Computed values

ωB97X-D3(BJ) predicts that the pre-reaction complex of the gas-phase protolysis Rh(CH3O)Cl2 + CH3OH → Rh(CH3O)2Cl + HCl (spin-zero state) has a H-Cl distance (bond that the reaction forms) of 3.58 Å and a H-Cl Mayer bond order (bond that the reaction forms) of 0.00. ωB97X-D3(BJ) predicts that the reactant complex of the gas-phase protolysis Ni(tmeda)Cl2 + H2O2 → Ni(tmeda)(OOH)Cl + HCl (triplet; tmeda: tetramethylethylenediamine) has a H-Cl distance (bond that the reaction forms) of 2.13 Å and a H-Cl Mayer bond order (bond that the reaction forms) of 0.12.